First-principles data

We ran EAM (force field) on CoCu in P63/mmc, No. 194 and found that its minimum optical phonon frequency ω_min at the Γ point (imaginary modes negative) is 79.27 cm-1.

We ran BLYP on CaAuNiP2 in I-4m2, No. 119 and found that its minimum optical phonon frequency ω_min at the Γ point (imaginary modes negative) is -43.30 cm-1.

When Ge2ZrTiO6 in Fm-3m, No. 225 is calculated with SevenNet-0 (machine-learned potential), the minimum optical phonon frequency ω_min at the Γ point (imaginary modes negative) is -295.6 cm-1.

When InGaAs2 in P3m1, No. 156 (+1.6% biaxial strain in the (0001) plane) is calculated with DFT-PBEsol, the minimum optical phonon frequency ω_min at the Γ point (imaginary modes negative) is 36.09 cm-1.

When BaAl4 in I4/mmm, No. 139 is calculated with PBE+D3, the minimum optical phonon frequency ω_min at the Γ point (imaginary modes negative) is 75.58 cm-1.

We ran DFT (r2SCAN) on 2H-Si and found that its minimum optical phonon frequency ω_min at the Γ point (imaginary modes negative) is 108.8 cm-1.

When WMoV2O8 in Cmmm is calculated with PET-OMat-S (machine-learned potential) (remark: doubtful: it relaxed to a cell whose proportions differ from the given one's by over 8%), the minimum optical phonon frequency ω_min at the Γ point (imaginary modes negative) is 133.1 cm-1.

We ran PET-OMAD-S (machine-learned potential) on hexagonal-diamond Ge in P63/mmc, No. 194 (+4.5% shear strain between [1-100] and [0001]) and found that its minimum optical phonon frequency ω_min at the Γ point (imaginary modes negative) is 53.67 cm-1.

We ran MACE-MPA-0 (machine-learned potential) on zincblende GaAs (-0.75% biaxial strain in the (110) plane) and found that its minimum optical phonon frequency ω_min at the Γ point (imaginary modes negative) is 250.1 cm-1.

When CdZnTe2 in R3m, No. 160 (-2.25% biaxial strain in the (0001) plane, other dimensions held) is calculated with bond-order (force field), the minimum optical phonon frequency ω_min at the Γ point (imaginary modes negative) is 61.61 cm-1.

We ran DFT-PBEsol on BAlN2 in P3m1, No. 156 and found that its minimum optical phonon frequency ω_min at the Γ point (imaginary modes negative) is 157.0 cm-1.

When Cu3Au-type Nb3Si is calculated with PET-OMat-S (machine-learned potential), the minimum optical phonon frequency ω_min at the Γ point (imaginary modes negative) is 193.9 cm-1.

We ran SevenNet-0 (machine-learned potential) on HfNb2CN2 in P3m1, No. 156 and found that its minimum optical phonon frequency ω_min at the Γ point (imaginary modes negative) is 90.75 cm-1.

We ran PBE+D3(BJ) on Sb2O2BrI in P4mm, No. 99 and found that its minimum optical phonon frequency ω_min at the Γ point (imaginary modes negative) is -26.97 cm-1, its average high-frequency dielectric constant is 8.266 and its n_avg (long-wavelength limit, mean over directions) is 2.875.

When D022 TiAl3 in I4/mmm (at 3 GPa) is calculated with EAM (force field) (remark: doubtful: it relaxed to a cell whose proportions differ from the given one's by over 8%), the minimum optical phonon frequency ω_min at the Γ point (imaginary modes negative) is 233.8 cm-1.

When MnFeRuNi5 in Pmm2, No. 25 is calculated with PET-OMat-S (machine-learned potential), the minimum optical phonon frequency ω_min at the Γ point (imaginary modes negative) is 138.9 cm-1.

We ran DFT-PBEsol on Li5PS4Cl2 in Amm2, No. 38 and found that its minimum optical phonon frequency ω_min at the Γ point (imaginary modes negative) is 70.82 cm-1, its average high-frequency dielectric constant is 4.020 and its n_avg (long-wavelength limit, mean over directions) is 2.005.

We ran SevenNet-l3i5 (machine-learned potential) on SrCaZr2O6 in Imm2, No. 44 and found that its minimum optical phonon frequency ω_min at the Γ point (imaginary modes negative) is 23.37 cm-1.

When theophrastite (H2NiO2) is calculated with LDA+U, the minimum optical phonon frequency ω_min at the Γ point (imaginary modes negative) is 354.7 cm-1.

We ran DFT (r2SCAN) on KCdSb in P4/nmm (-3% biaxial strain in the (001) plane, other dimensions held) (remark: doubtful: the k-mesh, or the interpolation on it, may be too coarse) and found that its minimum optical phonon frequency ω_min at the Γ point (imaginary modes negative) is 25.46 cm-1.

When Ge4WZrO8 in P2/m, No. 10 is calculated with PET-MAD-S 1.6 (machine-learned potential), the minimum optical phonon frequency ω_min at the Γ point (imaginary modes negative) is 75.00 cm-1.

When an ultrathin sheet of WSeTe (+1.5% uniaxial strain along a shortest lattice vector) is calculated with Stillinger-Weber (force field), the minimum optical phonon frequency ω_min at the Γ point (imaginary modes negative) is 130.5 cm-1.

We ran PET-OMat-S (machine-learned potential) on Pb3S2Se in I4/mmm, No. 139 (-0.5% biaxial strain in the (001) plane) and found that its minimum optical phonon frequency ω_min at the Γ point (imaginary modes negative) is 15.34 cm-1.

We ran PBE+D3 on InSe in R3m, No. 160 and found that its minimum optical phonon frequency ω_min at the Γ point (imaginary modes negative) is 40.10 cm-1.

When Ge3Si5 in Pmm2, No. 25 (+1% biaxial strain in the (001) plane) is calculated with PET-OMat-S (machine-learned potential), the minimum optical phonon frequency ω_min at the Γ point (imaginary modes negative) is 85.37 cm-1.

We ran PET-OMat-S (machine-learned potential) on TaMo in Cmmm, No. 65 and found that its minimum optical phonon frequency ω_min at the Γ point (imaginary modes negative) is 159.8 cm-1.

When CuAu-ordered GaAlN2 (-2% biaxial strain in the (001) plane) is calculated with vdW-DF, the minimum optical phonon frequency ω_min at the Γ point (imaginary modes negative) is 245.2 cm-1.

We ran DFT (LDA) on SnGeSeTe in P4/mmm, No. 123 and found that its minimum optical phonon frequency ω_min at the Γ point (imaginary modes negative) is -109.2 cm-1.

When cuprite Cu2O (+1.5% uniaxial strain along [110]) is calculated with DFT-PBEsol, the minimum optical phonon frequency ω_min at the Γ point (imaginary modes negative) is 61.47 cm-1.

We ran DFT-PBEsol on K5AgSe3 in P-62m (+1.5% biaxial strain in the (0001) plane, other dimensions held) and found that its minimum optical phonon frequency ω_min at the Γ point (imaginary modes negative) is 35.01 cm-1.

We ran SevenNet-l3i5 (machine-learned potential) on Sr2AsF in P4/mmm, No. 123 (-3% biaxial strain in the (001) plane, other dimensions held) and found that its minimum optical phonon frequency ω_min at the Γ point (imaginary modes negative) is 34.96 cm-1.

When GaAlNP in P3m1, No. 156 is calculated with DFT-PBEsol, the minimum optical phonon frequency ω_min at the Γ point (imaginary modes negative) is 72.75 cm-1.